Simulation summary

According to r²SCAN+U, As2CrO7 (No. 14) has a crystallographic density Dx of 3.39 g/cc.
At the PBE level, Cu2LaO4Sr (No. 139) shows a crystallographic density Dx of 6.38 g/cc, a cohesive energy of the solid of 5.11 eV/atom and a N(EF) of 0.15 per eV per atom.
At the r2SCAN level, CoSe (F-43m) shows a crystallographic density Dx of 5.44 g/cc and a cohesive energy of the solid of 3.93 eV/atom. As measured, CoSe (P63/mmc) has a cohesive energy of 721 kJ/mol (heats of formation). As measured, CoSe (freboldite, P63/mmc) has a density of 7.7 g/cm³ (calculated from X-ray cell).
According to r²SCAN+U, Na4FeAu3O8 (C2/m) has a crystallographic density Dx of 6.92 g/cc and a formation energy with respect to competing phases of 70 meV per atom.
At the r2SCAN level, Ag2C2O6Zn (No. 148) shows a crystallographic density Dx of 5.46 g/cc, a formation energy with respect to competing phases of 35 meV per atom and a cohesive energy of the solid of 4.73 eV/atom.
At the r2SCAN level, Ba2FeO6Ti (No. 166) shows a crystallographic density Dx of 5.89 g/cc, a formation energy with respect to competing phases of 0 meV per atom and a cohesive energy of the solid of 5.88 eV/atom.
At the r²SCAN+U+rVV10 level, layered lithium cobaltate shows a crystallographic density Dx of 5.15 g/cc and a formation energy with respect to competing phases of -59 meV per atom. Measurements on LiCoO2 (R-3m) find a density of 5.1 g/cm³.
According to r²SCAN+rVV10, KNaSnZn (No. 59) has a crystallographic density Dx of 3.37 g/cc, a formation energy with respect to competing phases of 50 meV per atom and a cohesive energy of the solid of 1.99 eV/atom.
According to PBE, Ca7Ge (Cmcm) has a crystallographic density Dx of 1.94 g/cc, a formation energy with respect to competing phases of 54 meV per atom, a cohesive energy of the solid of 2.31 eV/atom and a N(EF) of 1.08 per eV per atom.
At the r2SCAN level, NaSnN (P63mc) shows a crystallographic density Dx of 4.89 g/cc, a formation energy with respect to competing phases of 17 meV per atom and a cohesive energy of the solid of 3.21 eV/atom.
At the r2SCAN level, F6KRb2Y (No. 146) shows a crystallographic density Dx of 3.26 g/cc, a formation energy with respect to competing phases of 28 meV per atom and a cohesive energy of the solid of 4.71 eV/atom.
According to PBE, Li2HfO3 (lithium hafnate) (No. 15) has a crystallographic density Dx of 6.49 g/cc, a formation energy with respect to competing phases of -19 meV per atom and a cohesive energy of the solid of 5.93 eV/atom. As measured, Li2HfO3 (Cc) has a density of 6.54 g/cm³ (directly measured, not X-ray density).
At the r²SCAN+rVV10 level, AcCl6Lu (No. 5) shows a crystallographic density Dx of 3.98 g/cc, a formation energy with respect to competing phases of 111 meV per atom and a cohesive energy of the solid of 4.72 eV/atom.
At the r2SCAN level, CaGa2MnSi (No. 129) shows a crystallographic density Dx of 4.63 g/cc, a cohesive energy of the solid of 3.58 eV/atom and a N(EF) of 0.269 per eV per atom.
At the r2SCAN level, Br5Fr2Tl (No. 123) shows a crystallographic density Dx of 4.97 g/cc and a formation energy with respect to competing phases of 12 meV per atom.
At the r²SCAN+rVV10 level, BiCl6NaPb (No. 174) shows a crystallographic density Dx of 5.19 g/cc and a cohesive energy of the solid of 3.06 eV/atom.
According to r2SCAN, GaPtTi (No. 194) has a crystallographic density Dx of 11.32 g/cc, a formation energy with respect to competing phases of 17 meV per atom, a cohesive energy of the solid of 5.29 eV/atom and a N(EF) of 0.47 per eV per atom.
According to PBE, B2F7Na (No. 5) has a crystallographic density Dx of 2.03 g/cc, a formation energy with respect to competing phases of 4 meV per atom and a cohesive energy of the solid of 5.07 eV/atom.
At the PBE level, AuO3Rb3 (No. 12) shows a crystallographic density Dx of 5.36 g/cc, a formation energy with respect to competing phases of -23 meV per atom and a cohesive energy of the solid of 3.07 eV/atom.
According to r²SCAN+rVV10, Cs4FeI2N2 (No. 71) has a crystallographic density Dx of 3.98 g/cc, a formation energy with respect to competing phases of 114 meV per atom and a cohesive energy of the solid of 3.07 eV/atom.
According to r2SCAN, As2MnSr2 (No. 72) has a crystallographic density Dx of 4.62 g/cc, a formation energy with respect to competing phases of -55 meV per atom and a cohesive energy of the solid of 3.70 eV/atom.
According to r²SCAN+U, CrO3 (chromium(VI) oxide) (No. 40) has a crystallographic density Dx of 2.82 g/cc. In experiments on it, the density is 2.82 g/cm³ (orthorhombic, X-ray).
According to PBE, Al2NdSi2 (No. 164) has a crystallographic density Dx of 3.99 g/cc, a formation energy with respect to competing phases of 9 meV per atom and a N(EF) of 0.35 per eV per atom.
According to PBE, Mo8P5 (No. 6) has a crystallographic density Dx of 8.16 g/cc, a formation energy with respect to competing phases of 23 meV per atom, a cohesive energy of the solid of 5.73 eV/atom and a N(EF) of 0.59 per eV per atom.
According to PBEsol, Ba2O6SrW (No. 12) has a crystallographic density Dx of 6.87 g/cc.
According to PBE, CuS2Ta (No. 186) has a crystallographic density Dx of 7.79 g/cc, a formation energy with respect to competing phases of 62 meV per atom, a cohesive energy of the solid of 5.22 eV/atom and a N(EF) of 0.04 per eV per atom.
According to r²SCAN+rVV10, CsCu2Cl3 (Cmcm) has a crystallographic density Dx of 4.14 g/cc, a formation energy with respect to competing phases of 23 meV per atom and a cohesive energy of the solid of 3.37 eV/atom.
According to r2SCAN, LiClO4 (lithium perchlorate) (No. 2) has a crystallographic density Dx of 2.40 g/cc, a formation energy with respect to competing phases of 67 meV per atom and a cohesive energy of the solid of 3.02 eV/atom. As measured, LiClO4 (Pnma) has a density of 2.4284 g/cm³ (298 K).
According to r²SCAN+D4, PSF3 (P-3m1) has a crystallographic density Dx of 1.86 g/cc and a formation energy with respect to competing phases of 9 meV per atom.
At the r²SCAN+rVV10 level, CaZn (No. 62) shows a crystallographic density Dx of 3.37 g/cc, a formation energy with respect to competing phases of -3 meV per atom, a cohesive energy of the solid of 2.19 eV/atom and a N(EF) of 0.65 per eV per atom. In experiments on CaZn (CrB type, Cmcm), the density is 3.23 g/cm³ (X-ray density, X-ray diffraction).
At the r²SCAN+U level, AlCrF6K2 (No. 225) shows a crystallographic density Dx of 3.19 g/cc and a formation energy with respect to competing phases of 183 meV per atom.
At the r²SCAN+rVV10 level, zinc-blende silver(I) iodide shows a crystallographic density Dx of 5.63 g/cc and a cohesive energy of the solid of 2.56 eV/atom. Experimentally, it has a density of 5.67 g/cm³ (miersite, calculated from X-ray cell). Experimentally, AgI (phase not stated) has a cohesive energy of 108.5 kcal/mol (298 K).